According to LDA, an aluminum substitutional on silicon in 3C-SiC [F-43m] (site fraction 1/27) (remark: doubtful: the moment doesn't fit the electron count, so bands are partly filled on this k-mesh) has a total spin moment m_s of the cell of 0.721 μB and a maximum local spin moment of 0.035 μB. At the SevenNet-0+D3(BJ) (machine-learned potential) level, the (11-20) surface of HgCdSe2 [P3m1] (4.4 Å film) shows a surface energy γ of 0.30 J m⁻². At the PBEsol level, Ru4Cu3Al3 [C2/m] shows an E_form of -0.14 eV per atom. According to PBEsol, a neutral vacancy in Si [R-3m] (32-atom supercell at +1% (111) epitaxial strain) (remark: doubtful: the moment doesn't fit the electron count, so bands are partly filled on this k-mesh) has a theoretical E_gap (HOMO-LUMO) of 0.000 eV. At the PBEsol level, KH2OCl3 [Pc] shows a volumetric mass density of 1.867 g/cm³, a mean nearest-neighbour distance of 1.772 Å, an a-axis length of 4.250 Å, a length of lattice vector b of 8.806 Å, a lattice parameter c of 8.393 Å and a cell angle beta (conventional cell) of 112.2 deg. According to optB88-vdW, a sheet of SrBiS2F [P4/nmm] (2 layers) has a cleavage energy E_cl of 0.60 J m⁻². At the rev-vdW-DF2 level, a sheet of GeSe2 [P-3m1] (4 layers) shows an electronic density of states near the Fermi level (within about 0.2 eV) of 0.302 states/eV per atom. According to PBE+D3(BJ), the (11-20) surface of GeSiCSn [P3m1] (5.6-Å-thick slab) has an electronic density of states near the Fermi level (within about 0.2 eV) of 0.323 states/eV per atom. At the LDA level, the (010) surface of In2AlAsSb2 [Imm2] (13.2-Å-thick slab) shows a theoretical electronic band gap of 0.47 eV. At the r²SCAN level, In5Al2GaP3Sb5 [Pm] shows a mixing energy relative to In5Ga3P3Sb5 and In5Al3P3Sb5 in the Pm structure of 1.691 meV per atom. At the MACE-MPA-0 (machine-learned potential) level, a neutral titanium vacancy (14-fold site) in Ti2Ga [P6_3/mmc] (supercell of 36 atoms, under titanium-rich conditions) shows a formation enthalpy of 1.77 eV. According to PBE+D3, neutral antisite arsenic on the antimony sublattice (site 2 of 3) in In2Ga4Sb3As3 [P3m1] (36-atom simulation cell, with respect to the elemental phases) (remark: doubtful: it includes the strain energy of another functional's geometry) has a formation enthalpy of -0.27 eV. According to AM05, the (001) surface of bcc K (10.4-Å-thick slab) has a surface energy γ of 0.12 J m⁻². As measured, K (Im-3m) has a mean surface energy of 0.12 J/m². At the MACE-MPA-0+D3(BJ) (machine-learned potential) level, SnGe2SiO8 [Pmmm] (remark: doubtful: the cell and its end members may not have kept one structure) shows a mixing energy relative to Ge3SiO8 and Sn3SiO8 in the Pmmm structure of 59.34 meV per atom. According to SevenNet-0+D3(BJ) (machine-learned potential), a neutral Ga-on-P antisite in AlGaP2 [P-4m2] (32-atom cell, from the pure elements) has a formation enthalpy of 1.86 eV. At the PBE level, a hafnium substitutional on titanium in C54 TiSi2 [Fddd] (site fraction 1/12) (remark: doubtful: it includes the strain energy of another functional's geometry) shows a ΔE_sub of 0.31 eV. According to PBE, Ti substituting for Hf (site 1 of 3) in Hf3SSe5 [P3m1] (1 in 12) (remark: doubtful: it includes the strain energy of another functional's geometry) has a ΔE_sub of 1.02 eV. According to PBEsol, Hf2ZrCN2 [P3m1] has an electronic density of states near the Fermi level (within about 0.4 eV) of 0.280 states/eV per atom. According to PET-OMAD-S (machine-learned potential), a scandium substitutional on zirconium (site 1 of 2) in a sheet of HfZr2TaS8 (site fraction 1/4) has a ΔE_sub of -0.39 eV. According to r²SCAN, InN (remark: doubtful: the gap is so narrow that the bands may be crossed or inverted) has a theoretical minimum direct energy gap of 0.116 eV. In experiments on it, the band gap is 0.67 eV (wurtzite, 300 K). According to vdW-DF-cx, a 2D sheet of InSbSe3 [R3m] (1-layer) has a cleavage energy E_cl of 0.35 J m⁻². At the PBE+D3(BJ) level, HfSTe [P3m1] shows a volume per atom of 25.2 Å³/atom. At the rev-vdW-DF2 level, the (001) surface of perovskite NaMgF3 [Pnma] (8.0-Å-thick slab) shows an IP of 8.14 eV. According to PBEsol, the (100) surface of GeSi3 [C2/m] (19.0 Å film, hydrogen-capped) has a z_max − z_min of the non-H nuclei in the slab of 16.58 Å and a shortest distance between non-H atoms of 2.344 Å.